Task: estimate the r2SCAN result for cubic Cu1 Pd3 (Pm-3m).
Answer: average net Bader charge per Pd atom -0.10 e and average net Bader charge per Cu atom 0.31 e

Q: What does HSE06 give for CsNaZnCl4 (P21/m)?
A: The calculated smallest direct gap is 5.98 eV and the calculated fundamental gap including spin–orbit effects is 5.97 eV.

Q: What does r2SCAN give for cubic Ce1 H7 Ni4 Pd1 (F-43m)?
A: The C_abs/V of a small sphere in water (400–700 nm) is 21 μm²/μm³ and the C_abs/V of a small sphere in water (700–1350 nm) is 4.9 μm²/μm³.

Q: What does r²SCAN+rVV10 give for triclinic Cl4 Mo1 O1 (P-1)?
A: The electric field gradient Vzz at Mo is 6.43 ×10²¹ V/m², the asymmetry parameter of the electric field gradient at Mo is 0.73, the modulus of the molybdenum nuclear quadrupole coupling e²Qq/h is 3.42 MHz, the Mo NQR frequency ν_NQR (highest line) is 0.946 MHz, the electric field gradient Vzz at O is -2.88 ×10²¹ V/m² and the asymmetry parameter of the electric field gradient at O is 0.47.

Task: estimate the HSE06 result for monoclinic Ag1 O8 Pd4 (C2/m).
Answer: calculated smallest direct gap 0.74 eV

Q: What does r²SCAN+rVV10 give for tetragonal Be1 In2 Se4 (I-42m)?
A: The valence-band separation Ev1 − Ev2 is 0.00 eV.

Q: What does r2SCAN give for monoclinic Ag2 Pu1 S6 Sc2 (C2/m)?
A: The total magnetic moment per atom is 0.00 μ_B/atom.

Task: estimate the r²SCAN+SOC result for triclinic C15H12BrNO2S (P-1).
Answer: valence-band spin-splitting energy 0.00 meV, linear-in-k valence-band spin-splitting parameter 0.00 eV Å, conduction band spin-splitting energy 0.00 meV and conduction-band spin-splitting constant α 0.00 eV Å